KLiZnTe2 (I-4m2)
functional: PET-OMAD-S (machine-learned potential)
remark: without LO-TO splitting
maximum zone-center phonon frequency (no LO-TO splitting): 341 cm-1

BaAgAuF6 (C2)
functional: SevenNet-l3i5 (machine-learned potential)
remark: without LO-TO splitting
maximum zone-center phonon frequency (no LO-TO splitting): 534 cm-1

HgSnBi2 (I-42d)
functional: r²SCAN
remark: without LO-TO splitting
maximum zone-center phonon frequency (no LO-TO splitting): 145 cm-1

Ti2ZnGa5 (Cmmm)
functional: r²SCAN
remark: without LO-TO splitting
maximum zone-center phonon frequency (no LO-TO splitting): 276 cm-1

RbBr2 (C2/m)
functional: PET-MAD-S 1.6 (machine-learned potential)
remark: without LO-TO splitting
maximum zone-center phonon frequency (no LO-TO splitting): 233 cm-1

K3VO4 (potassium orthovanadate) (I-42m)
functional: r²SCAN
remark: without LO-TO splitting
maximum zone-center phonon frequency (no LO-TO splitting): 830 cm-1

LaAuN (P4/nmm)
functional: HISS
remark: without LO-TO splitting
maximum zone-center phonon frequency (no LO-TO splitting): 463 cm-1

TlSeS (P21/c)
functional: GGA-PBEsol
remark: without LO-TO splitting
maximum zone-center phonon frequency (no LO-TO splitting): 304 cm-1

FeRhPt4 (Amm2), lattice fixed to that of FeRhNi4
functional: MACE-MPA-0 (machine-learned potential)
remark: without LO-TO splitting
maximum zone-center phonon frequency (no LO-TO splitting): 352 cm-1

HfTaSe2Te2 (P-3m1)
functional: optB88-vdW
remark: without LO-TO splitting
maximum zone-center phonon frequency (no LO-TO splitting): 226 cm-1

CrNbC2 (Pmm2)
functional: HSE
remark: without LO-TO splitting
maximum zone-center phonon frequency (no LO-TO splitting): 630 cm-1

AgZnPO4 (I-4), +0.8% biaxial strain in the (001) plane
functional: r2SCAN+D3(BJ)
remark: without LO-TO splitting
maximum zone-center phonon frequency (no LO-TO splitting): 1026 cm-1

Ca2La4Ge2ON (I4/mmm)
functional: PET-OMat-S (machine-learned potential)
remark: without LO-TO splitting
maximum zone-center phonon frequency (no LO-TO splitting): 382 cm-1

CsAgAsCl6 (C2)
functional: HSE03
remark: without LO-TO splitting
maximum zone-center phonon frequency (no LO-TO splitting): 321 cm-1

Sr2Sn (Fm-3m)
functional: PET-MAD-S 1.6 (machine-learned potential)
remark: without LO-TO splitting
maximum zone-center phonon frequency (no LO-TO splitting): 109 cm-1

HfReSn2S8 (C2/m)
functional: PET-MAD-S 1.6 (machine-learned potential)
remark: without LO-TO splitting
maximum zone-center phonon frequency (no LO-TO splitting): 364 cm-1

Ge3S2Se (Immm)
functional: PET-MAD-S 1.6 (machine-learned potential)
remark: without LO-TO splitting
maximum zone-center phonon frequency (no LO-TO splitting): 191 cm-1

NaAg4Br5 (I4/mmm)
functional: r²SCAN
remark: without LO-TO splitting
maximum zone-center phonon frequency (no LO-TO splitting): 168 cm-1

rock-salt titanium nitride (Fm-3m), -1% (111) biaxial strain
functional: GGA-PBEsol
remark: without LO-TO splitting
maximum zone-center phonon frequency (no LO-TO splitting): 551 cm-1

CaAlPO (P6_3mc)
functional: r²SCAN
remark: without LO-TO splitting
maximum zone-center phonon frequency (no LO-TO splitting): 807 cm-1

CdHgZn4S6 (P3m1)
functional: GGA-PBEsol
remark: without LO-TO splitting
maximum zone-center phonon frequency (no LO-TO splitting): 335 cm-1

SrCa2O3 (P-3m1), external pressure of 6 GPa
functional: r²SCAN
remark: without LO-TO splitting
maximum zone-center phonon frequency (no LO-TO splitting): 531 cm-1

Sr2Ag2PAs (P-6m2), external pressure of 4 GPa
functional: PET-MAD-S 1.6+D3(BJ) (machine-learned potential)
remark: without LO-TO splitting
maximum zone-center phonon frequency (no LO-TO splitting): 249 cm-1

AgLaCuGa2 (I-4m2)
functional: GGA-PBEsol
remark: without LO-TO splitting
maximum zone-center phonon frequency (no LO-TO splitting): 219 cm-1